{"compound": "Sc3CuO6", "space_group": "P-1", "method": "GGA-PBEsol", "V/N [Å³ per atom]": 10.7}
{"compound": "manganese telluride", "space_group": "Cmc21", "method": "GGA-PBEsol", "first-shell Te bond distance (max.) [Å]": 2.664}
{"compound": "PbCd5S4Se2", "space_group": "P3m1", "method": "GGA-PBEsol", "remark": "without LO-TO splitting", "highest Γ-point phonon frequency [cm^-1]": 296}
{"compound": "Hf2GaN", "space_group": "R3m", "system": "at 10 GPa", "method": "HISS+SOC", "near-Fermi-level density of states (DOS, window half-width ≈ 0.2 eV) [states/eV per atom]": 0.271, "Fermi-surface average of vF [10⁵ m/s]": 6.345}
{"compound": "AlTi2Si", "space_group": "P4/mmm", "method": "N12", "elastic Debye temperature θD [K]": 623.0}
{"compound": "Ta2SiC", "space_group": "P63/mmc", "method": "GGA-PBEsol", "stiffness matrix element C33 [GPa]": 360.6, "stiffness matrix element C44 [GPa]": 214.5, "isotropic Poisson ratio (VRH)": 0.279, "longitudinal acoustic velocity (polycrystalline average) [km/s]": 5.707, "S-wave velocity of the polycrystalline material [km/s]": 3.159, "elastic Debye temperature θD [K]": 439.9}
{"compound": "AlInSc2N4", "space_group": "P2/m", "method": "WC", "calculated smallest direct gap [eV]": 1.476}
{"compound": "AlAu2Ca", "space_group": "P63/mmc", "method": "r²SCAN", "basal-plane ρe-ph at 300 K [micro-ohm cm]": 10.84, "c-axis electron-phonon resistivity at 300 K [micro-ohm cm]": 39.16, "electron-phonon coupling constant λ": 0.389, "electron mean free path at 300 K [nm]": 10.51}
{"compound": "BiRuTa", "space_group": "F-43m", "method": "GGA-PBEsol", "stiffness matrix element C44 [GPa]": 51.59, "isotropic Poisson ratio (VRH)": 0.352, "longitudinal acoustic velocity (polycrystalline average) [km/s]": 4.311, "S-wave velocity of the polycrystalline material [km/s]": 2.060, "elastic Debye temperature θD [K]": 253.3}
{"compound": "BiBa2K2Sb", "space_group": "P-4m2", "system": "(1+1) SL", "method": "GGA-PBEsol", "B0 [GPa]": 20}
{"compound": "Cu4As", "space_group": "I4/m", "system": "+2.4% uniaxial strain along [110]", "method": "WC", "near-Fermi-level density of states (DOS, window half-width ≈ 0.2 eV) [states/eV per atom]": 0.299}
{"compound": "GaIn4NSb4", "space_group": "R3m", "method": "GGA-PBEsol", "remark": "without LO-TO splitting", "highest Γ-point phonon frequency [cm^-1]": 497}
{"compound": "Sc3Se2S2", "space_group": "C2/m", "system": "+2% biaxial strain in the (001) plane", "method": "HISS+SOC", "V/N [Å³ per atom]": 21.8}
{"compound": "In3MgBa2", "space_group": "Cm", "method": "GGA-PBEsol", "remark": "without LO-TO splitting", "highest Γ-point phonon frequency [cm^-1]": 216}
{"compound": "α-molybdenum monoboride", "method": "r2SCAN+rVV10+SOC", "near-Fermi-level density of states (DOS, window half-width ≈ 0.2 eV) [states/eV per atom]": 0.319}
{"compound": "SnPb5S5Te", "space_group": "P3m1", "method": "rVV10", "B0 [GPa]": 34}
{"compound": "PbZnCa", "space_group": "P63mc", "system": "under 0.5 GPa pressure", "method": "HSE", "V/N [Å³ per atom]": 24.9}
{"compound": "SnCdNa2Se3S", "space_group": "P1", "method": "MACE-MPA-0 (machine-learned potential)", "Voigt–Reuss–Hill shear modulus [GPa]": 7.81, "VRH-averaged elastic modulus E [GPa]": 21.38, "Γ-point frequency of the computational cell's topmost phonon branch [cm^-1]": 304.6, "enthalpy of mixing ΔH_mix from the I-4 end members Na2CdSnS4 and Na2CdSnSe4 [meV per atom]": -0.488, "isotropic Poisson ratio (VRH)": 0.368, "longitudinal acoustic velocity (polycrystalline average) [km/s]": 3.180}
{"compound": "Hf3C2", "space_group": "R3m", "method": "r²SCAN", "formation enthalpy [eV/atom]": -0.90}
{"compound": "ordered Mg0.8Hg0.2S", "space_group": "R3m", "method": "GW (G0W0@r2SCAN)", "calculated band-gap energy [eV]": 2.60}
{"compound": "Ni4Zn3Al", "space_group": "I4/mmm", "system": "at 7.5 GPa", "method": "HSE03", "remark": "without LO-TO splitting", "highest Γ-point phonon frequency [cm^-1]": 347}
{"compound": "AlCuNiZr", "space_group": "F-43m", "system": "under biaxial strain of +0.75% in the (001) plane", "method": "r²SCAN", "minimum optical phonon frequency ω_min at the Γ point (imaginary modes negative) [cm^-1]": 116.9}
{"compound": "Sc2AsO2", "space_group": "I4/mmm", "method": "SevenNet-l3i5 (machine-learned potential)", "stiffness matrix element C11 [GPa]": 94.50, "stiffness matrix element C12 [GPa]": 28.52, "stiffness matrix element C13 [GPa]": 35.61, "stiffness matrix element C33 [GPa]": 135.1, "stiffness matrix element C44 [GPa]": -26.52}
{"compound": "Zn6Cu2Ag2LuLa", "space_group": "Imm2", "method": "SG4", "formation enthalpy [eV/atom]": -0.25}
{"compound": "RhFeBaP2", "space_group": "I-4m2", "method": "GGA-PBEsol", "B0 [GPa]": 99}
{"compound": "Pb4MgTe2S2Se", "space_group": "C2/m", "method": "HSE", "V/N [Å³ per atom]": 28.5}
{"compound": "IGZO", "space_group": "R3m", "system": "under biaxial strain of +1% in the (10-10) plane", "method": "PBEsol on HSE06 bands + SOC", "orientation-averaged electron mobility at 300 K [cm2/V·s]": 330.7, "300 K electron mobility averaged within the strain plane [cm2/V·s]": 323.6, "electron drift mobility at 300 K, perpendicular to the strain plane [cm2/V·s]": 344.9, "measured": "InGaZnO4 (amorphous): electron mobility = 10 cm²/(V s) (298 K, film deposited at room temperature)"}
{"compound": "Ti3Ir2NiZn3", "space_group": "P-62m", "method": "r²SCAN", "ρ [g/cm³]": 10.04, "average nearest-neighbor distance [Å]": 2.547, "unit-cell edge length a [Å]": 7.147, "unit-cell edge length c [Å]": 2.926, "average distance from the Zn site to its 2 nearest neighbors [Å]": 2.423}
{"compound": "Ir3CoSb4Te4", "space_group": "R3", "system": "under biaxial strain of -2.4% in the (0001) plane", "method": "PET-OMat-S (machine-learned potential)", "V/N [Å³ per atom]": 21.5}
{"compound": "In2SbSe", "space_group": "P4/mmm", "method": "SCAN", "near-Fermi-level density of states (DOS, window half-width ≈ 0.2 eV) [states/eV per atom]": 0.321, "Fermi-surface average of vF [10⁵ m/s]": 10.04}
{"compound": "CuHf4N2S", "space_group": "P-6m2", "method": "GGA-PBEsol", "B0 [GPa]": 185}
{"compound": "PdIrV", "space_group": "P63/mmc", "method": "mBEEF", "V/N [Å³ per atom]": 13.7}